Simulation summary

DFT-r2SCAN gives TiPdSi [Pnma] a majority-minus-minority spin polarisation of the current of 0.0 %, a minimum plasma energy ħω_p over all directions of 0.95 eV, a free-carrier plasma frequency along the direction where it is highest of 1.17 eV, a ρλ figure of merit of 107.5 10⁻¹⁶ Ω m², a ρλ along the best axis of 89.0 10⁻¹⁶ Ω m² and a ρ_0λ along the worst transport axis of 123.4 10⁻¹⁶ Ω m².

r2SCAN+rVV10 gives La6Ge2I5Br2 [C2/m] a majority-minus-minority spin polarisation of the current of 0.0 %, a root-mean-square band velocity at E_F of 3.54 10⁵ m/s, a minimum plasma energy ħω_p over all directions of 0.61 eV, a ρλ figure of merit of 62.5 10⁻¹⁶ Ω m², a ρλ along the best axis of 24.2 10⁻¹⁶ Ω m² and a ρ_0λ along the worst transport axis of 361.4 10⁻¹⁶ Ω m².

r2SCAN+rVV10 gives La3Ir2C2Br2 [Immm] a majority-minus-minority spin polarisation of the current of 0.0 %, a root-mean-square band velocity at E_F of 6.32 10⁵ m/s, a minimum plasma energy ħω_p over all directions of 0.59 eV, a ρλ figure of merit of 20.3 10⁻¹⁶ Ω m², a ρλ along the best axis of 8.9 10⁻¹⁶ Ω m² and a ρ_0λ along the worst transport axis of 442.6 10⁻¹⁶ Ω m².

DFT-r2SCAN predicts that PtTe2 [P-3m1] has a majority-minus-minority spin polarisation of the current of 0.0 %, a minimum plasma energy ħω_p over all directions of 4.13 eV, a free-carrier plasma frequency along the direction where it is highest of 4.57 eV, a ρλ figure of merit of 18.3 10⁻¹⁶ Ω m², a ρλ along the best axis of 18.1 10⁻¹⁶ Ω m² and a ρ_0λ along the worst transport axis of 18.9 10⁻¹⁶ Ω m².

r2SCAN+rVV10 predicts that molybdenum ditelluride [P21/m] has a majority-minus-minority spin polarisation of the current of 0.0 %, a root-mean-square band velocity at E_F of 2.11 10⁵ m/s, a minimum plasma energy ħω_p over all directions of 0.75 eV, a ρλ figure of merit of 119.3 10⁻¹⁶ Ω m², a ρλ along the best axis of 103.0 10⁻¹⁶ Ω m² and a ρ_0λ along the worst transport axis of 172.0 10⁻¹⁶ Ω m².

DFT-r2SCAN predicts that K6Au3S2 [Immm] has a majority-minus-minority spin polarisation of the current of 0.0 %, a minimum plasma energy ħω_p over all directions of 0.38 eV, a free-carrier plasma frequency along the direction where it is highest of 3.45 eV, a ρλ figure of merit of 60.7 10⁻¹⁶ Ω m², a ρλ along the best axis of 40.9 10⁻¹⁶ Ω m² and a v_F of 8.51 10⁵ m/s.

r2SCAN+rVV10 predicts that Ta3TeSe5 [P3m1] has a majority-minus-minority spin polarisation of the current of 0.0 %, a root-mean-square band velocity at E_F of 5.07 10⁵ m/s, a minimum plasma energy ħω_p over all directions of 1.86 eV, a ρλ figure of merit of 15.3 10⁻¹⁶ Ω m², a ρλ along the best axis of 11.2 10⁻¹⁶ Ω m² and a ρ_0λ along the worst transport axis of 56.5 10⁻¹⁶ Ω m².

DFT-r2SCAN gives nickel monophosphide [Pbca] a majority-minus-minority spin polarisation of the current of 0.0 %, a minimum plasma energy ħω_p over all directions of 2.34 eV, a free-carrier plasma frequency along the direction where it is highest of 2.83 eV, a ρλ figure of merit of 26.6 10⁻¹⁶ Ω m², a ρλ along the best axis of 23.3 10⁻¹⁶ Ω m² and a ρ_0λ along the worst transport axis of 29.3 10⁻¹⁶ Ω m².

DFT-r2SCAN predicts that VCr2C2 [Cmcm] has a majority-minus-minority spin polarisation of the current of 0.0 %, a minimum plasma energy ħω_p over all directions of 1.84 eV, a free-carrier plasma frequency along the direction where it is highest of 3.30 eV, a ρλ figure of merit of 17.1 10⁻¹⁶ Ω m², a ρλ along the best axis of 11.0 10⁻¹⁶ Ω m² and a ρ_0λ along the worst transport axis of 29.9 10⁻¹⁶ Ω m².

DFT-r2SCAN predicts that Th5Si3 [P63/mcm] has a majority-minus-minority spin polarisation of the current of 0.0 %, a minimum plasma energy ħω_p over all directions of 2.45 eV, a free-carrier plasma frequency along the direction where it is highest of 3.45 eV, a ρλ figure of merit of 25.8 10⁻¹⁶ Ω m², a ρλ along the best axis of 18.1 10⁻¹⁶ Ω m² and a ρ_0λ along the worst transport axis of 32.9 10⁻¹⁶ Ω m².

DFT-PBEsol gives Ta5Mo2B4C4 [Immm] a majority-minus-minority spin polarisation of the current of 0.0 % and a plasma frequency anisotropy (ω_p,max − ω_p,min) of 2.74 eV.

DFT-r2SCAN gives La3Pt [Pnma] a majority-minus-minority spin polarisation of the current of 0.0 %, a minimum plasma energy ħω_p over all directions of 1.96 eV, a free-carrier plasma frequency along the direction where it is highest of 2.04 eV, a ρλ figure of merit of 32.5 10⁻¹⁶ Ω m², a ρλ along the best axis of 31.3 10⁻¹⁶ Ω m² and a ρ_0λ along the worst transport axis of 34.1 10⁻¹⁶ Ω m².